DFT results

[r2SCAN] Zr2Co (space group Pnma): absorption cross section per unit volume of a small sphere in water from 400 to 700 nm = 9.8 μm²/μm³, absorption cross section per unit volume of a small sphere in water from 700 to 1350 nm = 4.3 μm²/μm³